First-principles data

Compound  Functional  Remark  Result
Mg0.3125Zn0.6875O/Mg0.375Cd0.125Zn0.5O on Mg0.0625Zn0.9375O(0001)  HSE06 with spin–orbit coupling  this method failed a lab check: barrier for holes  hole barrier from the first layer into the second layer 0.077 eV
junction between Ba0.5Pb0.5Hf0.75Ti0.25O3 and LaScO3 (substrate: LaScO3(001))  a dielectric-dependent hybrid with spin–orbit coupling  -  hole barrier from the first layer into the second layer 0.619 eV; computed bandgap of the first layer 3.701 eV; computed bandgap of the second layer 6.168 eV